Within r2SCAN, Rh3IrZn4 (No. 123) is found to have a wavelength of the reflectance dip of 590 nm and a R at the reflectance dip of 41 %.
Within r2SCAN, Ir4Ga3Al (No. 123) is found to have an interband ε_2 at 0.5 eV of 32, an interband ε_2 at 0.75 eV of 28, an interband ε_2 at 1 eV of 30, an interband ε_2 at 1.25 eV of 25, an interband ε_2 at 1.5 eV of 21 and an interband ε_2 at 2 eV of 16.